compound, system, method, remark, result
ligand-dissociation step Ir(cyclo[CCHCHCHCH])* ⟶ Ir* + cyclo[CCHCHCHCH]* at the Ir(111) surface, -, harmonic transition-state theory on rev-vdW-DF2, this method missed its lab check on barriers, log10 of the forward rate constant in s⁻¹ at 200 °C 2.7; log10 of the forward rate constant in s⁻¹ at 300 °C 4.5; log10 of the forward rate constant in s⁻¹ at 400 °C 5.8; base-10 logarithm of the per-site reverse rate constant in s⁻¹ at 300 °C and unit coverages 9.4
step MoO2I2* + H* → MoO2I* + HI* on Mo(110) with a preadsorbed H coverage of 10.7 nm⁻², surface cell area 1.12 nm², harmonic transition-state theory on optB88-vdW//rev-vdW-DF2, "the same calculation in rev-vdW-DF2 missed its lab check on clean surfaces' barriers; it may split as it lands; only an estimate, as no saddle converged; may be too fast, as any rise to the separated fragments isn't counted", "log10(k_f/s⁻¹) at 200 °C, per site at unit coverages -11.5; log10(k_f/s⁻¹) at 300 °C, per site at unit coverages -7.1; log10(k_f/s⁻¹) at 400 °C, per site at unit coverages -4.0"
Al(N(CH3)2)2* + TiCl4* → Al(N(CH3)2)2Cl* + TiCl3* on the Al-terminated γ-TiAl(110) surface, -, harmonic transition-state theory on rev-vdW-DF2, "this method missed its lab check on barriers; the program warned about an electronic state; close to its periodic image, so may depend on the cell's size; a lower minimum lies just before the saddle", "log10(k_f/s⁻¹) at 200 °C, per site at unit coverages 8.3; log10(k_f/s⁻¹) at 300 °C, per site at unit coverages 9.2; log10(k_f/s⁻¹) at 400 °C, per site at unit coverages 9.8"
the reaction NHNH* → 2 NH* on Ru(0001), -, harmonic transition-state theory on optB88-vdW//rev-vdW-DF2, the same calculation in rev-vdW-DF2 missed its lab check on barriers, "log10 of the forward rate constant in s⁻¹ at 200 °C 6.9; log10 of the forward rate constant in s⁻¹ at 300 °C 8.0; log10 of the forward rate constant in s⁻¹ at 400 °C 8.8; base-10 logarithm of the per-site reverse rate constant in s⁻¹ at 300 °C and unit coverages -12.2; log10 γ at 300 °C, γ = reaction probability per gas-surface collision 0.0"
the reaction Ru(CH3CH(CH2)CH3)Cl(CO)3* + H* → RuCl(CO)3* + CH3CH(CH3)CH3* on Al-terminated RuAl(100), -, harmonic transition-state theory on r2SCAN+rVV10//rev-vdW-DF2, the same calculation in rev-vdW-DF2 missed its lab check on barriers, "log10(k_f/s⁻¹) at 200 °C, per site at unit coverages -3.9; log10(k_f/s⁻¹) at 300 °C, per site at unit coverages -0.8; log10(k_f/s⁻¹) at 400 °C, per site at unit coverages 1.3; base-10 logarithm of the per-site reverse rate constant in s⁻¹ at 300 °C and unit coverages -10.6"
CHCH2CCCH(ads) → CH2CCCH(ads) + CH(ads) on Rh(211), -, harmonic transition-state theory on r2SCAN+rVV10//rev-vdW-DF2, the same calculation in rev-vdW-DF2 missed its lab check on barriers; the slab's lower magnetic state isn't used, log10 of the forward rate constant in s⁻¹ at 200 °C 6.4; log10 of the forward rate constant in s⁻¹ at 300 °C 7.6; log10 of the forward rate constant in s⁻¹ at 400 °C 8.5; base-10 logarithm of the per-site reverse rate constant in s⁻¹ at 300 °C and unit coverages -0.1
*Ti(CH3)Cl → *Ti(CH3) + *Cl on C54-TiSi2(111) (Si-terminated), -, harmonic transition-state theory on RPBE//rev-vdW-DF2, -, log10 of the forward rate constant in s⁻¹ at 200 °C 5.6; log10 of the forward rate constant in s⁻¹ at 300 °C 7.0; log10 of the forward rate constant in s⁻¹ at 400 °C 8.0; base-10 logarithm of the per-site reverse rate constant in s⁻¹ at 300 °C and unit coverages 10.2
"surface reaction SiH3Cl_ads → SiH2Cl_ads + H_ads on CoSi2(110), Co/Si termination", -, harmonic transition-state theory on RPBE//rev-vdW-DF2, "it probably has a faster way to split; the saddle is mainly another motion than the bond's breaking; the reactant is unbound in this method, so this means little", log10 of the forward rate constant in s⁻¹ at 200 °C 11.7; log10 of the forward rate constant in s⁻¹ at 300 °C 11.7; log10 of the forward rate constant in s⁻¹ at 400 °C 11.8